We ran DFT (PBEsol) on SmLaRh2Pt2 [Imm2] (-1.5% biaxial strain in the (001) plane) and found that its distance from samarium to the furthest atom in its first coordination sphere is 3.298 Å and its lattice strain Δd/d$_0$ of the (001) planes is 1.734 %.